First-principles data

Mo(110)-(2×1) with 0.5 ML of O in threefold hollow sites, surface Mo atom (bonded to H, O and 10 Mo; 1.1 Å below the adsorbate-free surface's top heavy atom) beside reacted HCl (split into Cl (on Mo) and H (on Mo)), areal coverage of 0.89 per square nanometer by r2SCAN+rVV10 (remark: other products may be lower) → Mo-H bond distance 1.85 Å, Mo-O bond distance 2.04 Å, shortest Mo-Mo bond distance 2.66 Å, longest Mo–Mo bond length 3.19 Å